Simulation summary

## La2Rh2In (#127), r2SCAN structure
LAK + Boltzmann transport with a constant mean free path results
remark: the same calculation in r2SCAN missed its lab check
normal Hall coefficient at 295 K (low field along a, negative for n-type conduction): -1.91 ×10⁻¹⁰ m³/C
ordinary part of the weak-field Hall coefficient at 295 K for H//c (RH < 0 if electron-like): -3.21 ×10⁻¹⁰ m³/C
ordinary ⟨RH⟩ (295 K, B → 0, orientation average): -2.34 ×10⁻¹⁰ m³/C

## via-interface model of hcp Ru(0001) below and above 3 atomic planes of N-terminated rock-salt TiN(111), listed from the bottom up, matched at 9:7:9 surface cells, strained by up to 1.6%, each crystal's close-packed rows turned from the last one's by 19° then 19°
r2SCAN results
remark: an idealized interface
electrons lost per unit area by the lower Ru (Bader analysis, negative if gained): 4.8 e/nm²
net Bader charge of the TiN normalised by interface area: -10.3 e/nm²
upper ruthenium net Bader charge per unit area: 5.5 e/nm²

## polar orthorhombic Hf0.5Zr0.5O2 (space group 29) with cation-site La at 12.5% and compensating O vacancies on 3.12% of the O sublattice, (001) film at 0% biaxial strain, one quasi-random Hf14Zr14La4O62 cell
r2SCAN+rVV10 results
remark: not checked against measurements
unit-cell parameter a: 5.287 Å
b-axis lattice constant: 5.112 Å
c: 5.161 Å

## clean (100) surface of germanium with p(2×2) ordering of buckled dimers, O atom (in ClMoO2; bonded to Mo, and to Ge of the surface) of the adsorbed product of the step MoO2Cl2 → MoO2Cl* + Cl*, coverage 0.78 per nm²
HSE06 ΔSCF on r2SCAN+rVV10 geometries results
remark: its lab check passed, but had no case like this; the product may have lower forms; less sure, as electrons probably drifted into a level that the hole pulls down
EB(O 1s) (adsorbate-free surface E_vac = 0, calibrated to one experimental line): 535.06 eV

## a-InGaZnO (In:Ga:Zn = 1:1:2), Zn atom (bonded to 4 O; 3.97 Å from the defect) at an O vacancy (charge +2; the missing O was bonded to 2 In and 2 Zn; nearest metals Zn at 2.1 Å, In at 2.1 Å, In at 2.5 Å, Zn at 2.7 Å and Zn at 3.3 Å)
HSE06 on r2SCAN geometries results
remark: such values missed their lab check; a learned potential made the glass
QCC C_Q for Zn-67: -19.5 MHz

## the aqueous cleavage of the Ge-O bond of Ge(OH)3-OSiH3 (a cluster model of SiGe's oxide) by H3PO4, 3 further explicit waters, etchant at 1 mol/L, associative path
B3LYP-D4/C-PCM results
remark: this method missed its lab check
increase in Gibbs energy at 25 °C across the pair of points setting the barrier in ωB97M-V: 32.8 kJ mol⁻¹

## amorphous SiO2 with a methylated surface, used as a model of SiOCH, having 2.8 Si-CH3 and 1.4 OH per square nanometer, reaction CF3COOH → O2CCF3* + H* (opening one of the surface's Si-O bonds), 1.45 nm² cell, gas at 10 Pa
transition-state theory on optB88-vdW//r2SCAN+rVV10 results
remark: r2SCAN+rVV10 missed its lab check on sticking probabilities; one patch of a glass that a learned potential made; the product can fall back, so it assumes a further step that takes 1 s; the slab may have a lower form; with estimated vibrations
log10(r_net / s⁻¹) per site at 150 °C, competing reactions neglected: -15.0
log10(r_net / s⁻¹) per site at 250 °C, competing reactions neglected: -14.9
log10(r_net / s⁻¹) per site at 350 °C, competing reactions neglected: -14.8
log10(r_net / s⁻¹) per site at 450 °C, competing reactions neglected: -14.7

## a-InGaZnO (In:Ga:Zn = 5:1:3), In atom (neighbours O at 2.01, 2.06, 2.23 and 2.25 Å; nearest metal Zn at 3.15 Å; 2.1 Å from the defect) at an O vacancy (charge +1; the missing O was bonded to 3 In and 1 Zn; nearest metals In at 1.9 Å, In at 2.1 Å, In at 2.7 Å, Zn at 2.7 Å and In at 3.6 Å)
LAK on r2SCAN geometries results
remark: a learned potential made the glass; it may ionize in a larger cell; this form is never the stable one in HSE06
spin-up minus spin-down s-electron count in the atomic PAW sphere: 0.013 electrons
spin-up minus spin-down p occupancy of the atom's PAW sphere: 0.027 electrons
d-projected spin population within the atomic PAW sphere: 0.012 electrons

## a free-standing (100) film of 8 cation layers cut from tetragonal (P42/nmc) Hf0.5Zr0.5O2, indexed on a 3.6 × 3.6 × 5.2 Å cell, Hf and Zr in alternate planes, at -3% biaxial strain, bare
r2SCAN+rVV10 results
remark: not checked against measurements; the film left that phase as it relaxed, and what it became depends on the search
average cation Bader charge in cation layer 7 (counted from the surface with the higher vacuum level): 2.65 e
average cation Bader charge in cation layer 8 (counted from the surface with the higher vacuum level): 2.62 e

## the gas-phase dissociation IrOF2 → IrF2 + O
r2SCAN-D4//ωB97X-D3(BJ) results
remark: not checked against measurements; includes a large, rough spin-orbit shift
bond dissociation energy at 0 K: 4.85 eV

## first intermediate in the aqueous cleavage of the Si-Si bond of Si(SiH3)(CH3)(OH)-SiH3 (a cluster model of silicon with carbon) by HF2⁻, 3 further explicit waters, etchant at 1 mol/L, associative path; at this point: adduct
B3LYP-D4/C-PCM results
Si-Si bond distance (bond to the leaving group): 2.354 Å
new Si–F bond length: 1.812 Å
angle between the newly bound group and the leaving group at the reaction center: 86 degrees

## MoO2(NH2)Br(a) + H(a) → MoO2(NH2)(a) + HBr(a) step on a β-Mo2N(001) slab with both Mo and N in the terminating layer
harmonic transition-state theory on RPBE//rev-vdW-DF2 results
remark: the program warned about an electronic state; probably too high; no saddle, and the path may rise further
log10 of the forward rate constant in s⁻¹ at 200 °C, per site at unit coverages: -9.8
log10 of the forward rate constant in s⁻¹ at 300 °C, per site at unit coverages: -5.5
log10 of the forward rate constant in s⁻¹ at 400 °C, per site at unit coverages: -2.5

## amorphous In-Zn-O with In:Zn = 2:1, In atom (bonded to 6 O; 3.26 Å from the defect) at an O vacancy (charge 0; the missing O was bonded to 3 In; nearest metals In at 1.4 Å, In at 2.1 Å, In at 2.4 Å, In at 3.3 Å and In at 3.3 Å)
HSE06 on r2SCAN geometries results
remark: such values missed their lab check, which had only other elements; a learned potential made the glass
¹¹⁵In NMR quadrupolar coupling parameter C_Q: 187 MHz

## cleavage of the Si–O bond in Si(OSiH3)2(CH3)-OSiH3, a molecular model of low-k organosilicate glass, by the NH2O⁻ ion in water, 3 further explicit waters, etchant at 1 mol/L, associative path
PBE0-D3(BJ)/SMD//B3LYP-D4 results
remark: this method missed its lab check; the change with temperature is unreliable
log10 of the per-bond transition state theory rate in s⁻¹ at 80 °C in 1 M etchant: 2.8

## Pt(100) substrate with a pseudomorphic Al coating
RPBE results
remark: the same calculation in r2SCAN+rVV10 missed its lab check on wetting
film growth energy per atom for ML 1 with unstrained bulk metal as the reference (negative sign = wetting): -1.23 eV
layer 2 addition energy per atom, relative to the equilibrium bulk metal: -0.28 eV
layer 3 addition energy per atom, relative to the equilibrium bulk metal: -0.01 eV
γ(1 ML/substrate) − γ(bare substrate), with μ_metal = E_bulk: -2.48 J m-2
mean adatom binding energy in the first ML, gas-phase atom reference (positive = bound): 4.39 eV
overlayer-to-subsurface energy difference per atom, E_sub − E_surf, for the first ML capped by one substrate layer: -1.49 eV

## cuprostibite (Cu2Sb), r2SCAN structure
r2SCAN+SOC + Boltzmann transport with a constant mean free path results
remark: not checked against measurements
three-axis-averaged transverse orbital Δρ/ρ(0) at Bℓ = 100 T nm (ℓ the mean free path): 1.1 %
three-axis-averaged transverse orbital Δρ/ρ(0) at Bℓ = 1000 T nm (ℓ the mean free path): 34 %
longitudinal orbital MR ratio [ρ(B) − ρ(0)]/ρ(0) at Bℓ = 100 T nm, three-axis mean: 0.40 %
longitudinal orbital MR ratio [ρ(B) − ρ(0)]/ρ(0) at Bℓ = 1000 T nm, three-axis mean: 11 %